First-principles data

## SiS2 in P21/c
r²SCAN+D3(BJ) results
remark: doubtful: it includes the strain energy of another functional's geometry
total-energy difference E − E_Ibam: -6.82 meV atom⁻¹